DFT results

Sc2PdGa9 (P4/mmm) by r²SCAN => orbital-resolved DOS at E_F for Sc 3d (eV⁻¹ per Sc atom) 0.44, orbital-resolved DOS at E_F for Pd 4d (eV⁻¹ per Pd atom) 0.17, orbital-resolved DOS at E_F for Ga 4s (eV⁻¹ per Ga atom) 0.084, orbital-resolved DOS at E_F for Ga 4p (eV⁻¹ per Ga atom) 0.17
V2C (Pnma) by r²SCAN => orbital-resolved DOS at E_F for V 3d (eV⁻¹ per V atom) 0.39, orbital-resolved DOS at E_F for C 2p (eV⁻¹ per C atom) 0.015
Pd5BiSe (P4/mmm) by r²SCAN => orbital-resolved DOS at E_F for Pd 4d (eV⁻¹ per Pd atom) 0.47, orbital-resolved DOS at E_F for Bi 6s (eV⁻¹ per Bi atom) 0.075, orbital-resolved DOS at E_F for Bi 6p (eV⁻¹ per Bi atom) 0.62, orbital-resolved DOS at E_F for Se 4p (eV⁻¹ per Se atom) 0.53
Na2Ag3Zn (R-3m) by r²SCAN => orbital-resolved DOS at E_F for Ag 4d (eV⁻¹ per Ag atom) 0.035, orbital-resolved DOS at E_F for Zn 3d (eV⁻¹ per Zn atom) 0.004